crystal	symmetry	system	method	computed largest energy gap near the Fermi level [eV]	computed electronic gap between occupied and empty levels [eV]
ZrVO₄F	C2/m	Nb_V defect, 1 out of 4	DFT-HSE06	4.454	4.454
Ga₆Al₂NP₇	Pm	-	DD-r2SCANH	1.690	1.690
ordered Mg₀.₂Cd₀.₄Zn₀.₄Se	R3m	v_Cd× defect (site 1 of 2), 40-atom simulation cell	r2SCAN+D3(BJ)	1.581	0.000
ordered AlAs₀.₇₅Sb₀.₂₅	P3m1	-	DFT-r2SCAN	0.846	0.846